formula	case	theory	remark	isotropic ³¹P hyperfine coupling constant [MHz]	axial hyperfine parameter b of phosphorus-31 (with A∥ = a + 2b) [MHz]
GaP	H in an interstitial position complexed with a P-site vacancy, charge -1, spin 1/2, about Cs symmetry, nucleus: P with 4 Ga at 2.35 to 2.42 Å, 5.78 Å from the atom with the most spin, mean of 2 alike	PBEsol on HSE06 geometries	the isotropic part lacks core polarization; in a test radical the isotropic part was over 25% off the all-electron value	73.4	10.2